| compound | space group | case | theory | remark | result |
|---|---|---|---|---|---|
| a-InGaZnO4 with 6.9 surface OH sites per nm² | - | band of the Zn-O stretch of OH bonded to two Zn (one mode per cell) at the reacting site after the step O-AlCl2* + H2O → O-AlCl(OH)* + HCl (earlier: AlCl3 monomer binds at O-H and loses Cl as HCl), 1.2 nm² cell | r2SCAN+rVV10 | not checked against measurements; one small patch, and a learned potential made the glass; noisy force constants; the product may have lower forms; less sure, as it couples to atoms that were held | IIR per cell (E ⊥ surface) 1.0 km/mol |
| α-cristobalite SiO2(101) surface with a single-silanol density of 4.9 nm⁻² | - | reaction O-WF5* + BH3 → O-WHF4* + BH2F (ligand swap with a co-reactant; following O-H* + WF6 → O-WF5* + HF; the grafted W is bonded to one O of the surface), 1.63 nm² cell | r2SCAN+rVV10 | - | zero-point correction to Ea from the adsorbed state 0.00 eV; ΔE_ZPE of the TS with respect to the separated reactants 0.15 eV; zero-point vibrational contribution to ΔE_ads in the pre-reaction state 0.15 eV; difference in zero-point energy between the separated products and the separated reactants (products minus reactants) 0.07 eV |
| first saddle point on the reaction path for Zr–O bond rupture by HF in water-solvated Zr(OH)3-OZr(OH)3 (cluster model for ZrO2) | - | 6 further explicit waters, etchant at 1 mol/L, a path on which the metal first binds the new group; at this point: Zr-F forms | B3LYP-D4/C-PCM | - | Zr–O_LG distance (LG: leaving group) 1.998 Å; imaginary-mode frequency νi (magnitude) 304 1/cm; internuclear distance of the nascent Zr–F bond 2.760 Å; forming bond–leaving group bond angle 83 degrees |
| HfZrO4 | Pc | Sr substitutional on Hf, polar orthorhombic phase, Hf and Zr in alternate (001) planes, charge -1, spin 1/2, about C1 symmetry, nucleus: O with 1 O at 2.08 Å, 2 Zr at 2.19 to 2.35 Å and 2 Hf at 2.20 to 2.25 Å, 2.08 Å from the atom with the most spin | r2SCAN on HSE06 geometries | this charge is never the stable one; in a test radical the isotropic part was over 25% off the all-electron value | isotropic hyperfine parameter a for ¹⁷O -87.5 MHz; axial component of the ¹⁷O hyperfine tensor, (A∥ − A_iso)/2 -58.3 MHz |
| Hf-N scission by HCl at an oxidized Hf nitride surface (aqueous, cluster model HfF3-NH2) | - | 3 further explicit waters, etchant at 1 mol/L, its parts already together, a path on which the metal first binds the new group | r2SCAN-D4/SMD//B3LYP-D4 | this method missed its lab check; includes the metal's uptake of water; the metal may hold too few waters | complexation free energy at 25 °C (reactant complex minus separated reactants) -171.6 kJ/mol; G_rel of the 1st TS (forming Hf–Cl bond, 25 °C, zero at separated reactants) -139.3 kJ/mol; ΔG of the intermediate vs. separated reactants (bond intact, new ligand other than H2O on the metal, 25 °C) -172.0 kJ/mol; ΔG(TS2, Hf–N cleavage + H transfer) vs. separated reactants at 25 °C -127.1 kJ/mol; Gibbs free energy of the product complex relative to the separated reactants at 25 °C -184.9 kJ/mol |
| gaseous TeI4 | - | name: tellurium tetraiodide | binary-encounter-Bethe (BEB) theory on G0W0 levels//ωB97X-D3(BJ) | not checked against measurements | electron collisional ionisation rate coefficient in a Maxwellian plasma with kT_e = 2 eV 2.1e-15 m³/s; electron collisional ionisation rate coefficient in a Maxwellian plasma with kT_e = 3 eV 1.3e-14 m³/s; electron collisional ionisation rate coefficient in a Maxwellian plasma with kT_e = 5 eV 6.8e-14 m³/s; electron collisional ionisation rate coefficient in a Maxwellian plasma with kT_e = 10 eV 2.7e-13 m³/s |
| SiO2/4H-SiC (polar faces) | - | Si dangling bond (backed by three C) with P in place of the Si (charge +1; spin moment 1 μB; 0.9 Å into the 4H-SiC from the interface at the Si face (0001) of 4H-SiC; nearest its centre are P at 0.0 Å, C at 1.8 Å and C at 1.8 Å) in a stack | PBEsol on HSE06 geometries | atoms' shifts narrowly missed their lab check; one small model of the interface | defect-induced O 1s XPS binding energy shift in the initial-state approximation, averaged over the 2 atoms forming the lower-valued of 2 sets located 3.2 Å from the center of the defect 0.43 eV; defect-induced chemical shift of the oxygen 1s binding energy (initial state, one atom, higher-valued of 2 environments at 3.2 Å from the defect centre) 0.55 eV; initial-state Si 2p binding energy shift due to the defect, for a single atom 3.2 Å from the defect centre 0.56 eV; initial-state Si 2p binding energy shift due to the defect, for a single atom 3.3 Å from the defect centre 0.63 eV; initial-state C 1s binding energy shift due to the defect, for a single atom 3.5 Å from the defect centre 0.47 eV |
| clean Mo(110) | - | C atom (bonded to H and 2 C, and to 3 Mo of the surface) of intact adsorbed HfCp2Me2, coverage 0.89 per nm² | RPBE ΔSCF on r2SCAN+rVV10 geometries | not checked against measurements; partly dissociated, with a bond stretched by over 18%; at best metastable, as a reacted form is lower | core-level C 1s binding-energy shift (relative to C bonded to H, 2 C and Hf in gaseous HfCp2Me2, after adding the adsorbate-free surface's work function) -0.72 eV |